Computed values

| crystal | symmetry | system | method | remark | result |
|---|---|---|---|---|---|
| rock salt MgO | - | Mg-site Li adjacent to a Mg-site vacancy, charge -1, spin 1, about C2v symmetry, nucleus: O with 6 Mg at 2.09 to 2.15 Å, 2.89 Å from the atom with the most spin, mean of 2 alike | r2SCAN on HSE06 geometries | - | CQ(¹⁷O) -0.88 MHz; local spin population from Voronoi analysis 0.045 electrons |
| monoclinic HfO2 | - | Hf-site Rh, charge -2, spin 1/2, about C1 symmetry, nucleus: O with 3 Hf at 2.08 to 2.14 Å, 2.54 Å from the atom with the most spin | HSE06 | the sign means little, as η is near 1 | CQ(¹⁷O) -0.75 MHz; η_EFG 0.90 |
| HfZrO4 | Pc | Co on Hf's site, polar orthorhombic phase, Hf and Zr in alternate (001) planes, charge 0, spin 5/2, about C1 symmetry, nucleus: O with 1 Hf at 2.02 Å, 1 Co at 2.09 Å and 1 Zr at 2.12 Å, 2.09 Å from the atom with the most spin | r2SCAN on HSE06 geometries | a lower, rearranged state exists | CQ(¹⁷O) -2.52 MHz; local spin population from Voronoi analysis 0.148 electrons |
| hafnon (HfO4Si) | - | Si-site P adjacent to Hf-site Ti, charge -3, spin 1, about C1 symmetry, nucleus: O with 1 Si at 1.61 Å, 1 Hf at 2.06 Å and 1 Ti at 2.24 Å, 2.24 Å from the atom with the most spin | r2SCAN on HSE06 geometries | - | CQ(¹⁷O) -3.25 MHz; local spin population from Voronoi analysis 0.022 electrons |
| alpha-quartz O2Si | P3_221, #154 | Si-site As adjacent to Si-site Hf, charge 0, spin 1/2, about C1 symmetry, nucleus: O with 1 Si at 1.63 Å, 1 As at 1.86 Å and 1 Hf at 2.84 Å, 1.86 Å from the atom with the most spin | r2SCAN on HSE06 geometries | this charge is never the stable one | CQ(¹⁷O) -5.58 MHz; local spin population from Voronoi analysis 0.229 electrons |
| sapphire (Al2O3) | - | Al-site Ru, charge -2, spin 1/2, about C1 symmetry, nucleus: O with 3 Al at 1.79 to 1.95 Å and 1 Ru at 2.14 Å, 2.14 Å from the atom with the most spin, mean of 2 alike | r2SCAN on HSE06 geometries | this charge is never the stable one | CQ(¹⁷O) 2.19 MHz; local spin population from Voronoi analysis 0.004 electrons |
| rutile O2Sn | - | Sn-site In adjacent to Sn-site In, charge +1, spin 3/2, about C1 symmetry, nucleus: O with 1 Sn at 2.13 Å and 2 In at 2.22 to 2.29 Å, with the most spin | r2SCAN on HSE06 geometries | a lower, rearranged state exists; a state with opposed spins is lower; the ground state is unsure | CQ(¹⁷O) -12.5 MHz; local spin population from Voronoi analysis 0.850 electrons |
| monoclinic Ga2O3 | - | Ga-site Fe adjacent to Ga-site Li, charge -2, spin 5/2, on the Ga site with 6 O at a mean 2.00 Å and the Ga site with 6 O at a mean 2.00 Å, about C1 symmetry, nucleus: O with 2 Ga at 1.82 to 1.92 Å and 1 Fe at 2.03 Å, 2.03 Å from the atom with the most spin | r2SCAN on HSE06 geometries | - | CQ(¹⁷O) 4.28 MHz; local spin population from Voronoi analysis 0.111 electrons |
| zircon-type O4SiZr | - | Si-site Al adjacent to an O-site vacancy, charge 0, spin 1/2, about Cs symmetry, nucleus: O with 1 Si at 1.63 Å and 2 Zr at 2.07 to 2.28 Å, 5.51 Å from the atom with the most spin | r2SCAN on HSE06 geometries | - | CQ(¹⁷O) -2.81 MHz; local spin population from Voronoi analysis 0.006 electrons |
| baddeleyite (O2Zr) | - | Zr-site Sr adjacent to Zr-site Ta, charge -2, spin 1/2, about C1 symmetry, nucleus: O with 1 Ta at 2.04 Å and 2 Zr at 2.09 to 2.15 Å, 2.04 Å from the atom with the most spin | r2SCAN on HSE06 geometries | - | CQ(¹⁷O) -1.61 MHz; local spin population from Voronoi analysis 0.031 electrons |
| rutile GeO2 | - | Ge-site Ni, charge -1, spin 1/2, about D2h symmetry, nucleus: O with 2 Ge at 1.81 Å and 1 Ni at 2.00 Å, 2.0 Å from the atom with the most spin, mean of 2 alike | r2SCAN on HSE06 geometries | - | CQ(¹⁷O) 7.57 MHz; local spin population from Voronoi analysis 0.071 electrons |
| anatase O2Ti | I4_1/amd, #141 | Ti-site Y adjacent to Ti-site Y, charge -1, spin 1/2, about C1 symmetry, nucleus: O with 3 Ti at 1.93 to 1.97 Å, 2.76 Å from the atom with the most spin, mean of 2 alike | r2SCAN on HSE06 geometries | - | CQ(¹⁷O) -0.96 MHz; local spin population from Voronoi analysis 0.027 electrons |
| cubic O3Y2 | - | O-site F adjacent to Y-site Zr, charge +1, spin 1/2, on the Y site with 6 O at a mean 2.28 Å, about C1 symmetry, nucleus: O with 1 Zr at 2.25 Å and 3 Y at 2.29 to 2.34 Å, 2.25 Å from the atom with the most spin | PBEsol on HSE06 geometries | the sign means little, as η is near 1 | CQ(¹⁷O) 0.76 MHz |
| InGaZnO4 | P2/m | N on O's site next to N on O's site, Ga and Zn ordered in rows, charge -1, spin 1/2, on the O site with 2 Ga and 2 Zn at a mean 2.03 Å and the O site with 2 Ga and 2 Zn at a mean 2.03 Å, about C1 symmetry, nucleus: O with 1 Ga at 1.84 Å and 2 Zn at 1.92 to 2.02 Å, 2.83 Å from the atom with the most spin | PBEsol on HSE06 geometries | the sign means little, as η is near 1 | CQ(¹⁷O) 3.96 MHz |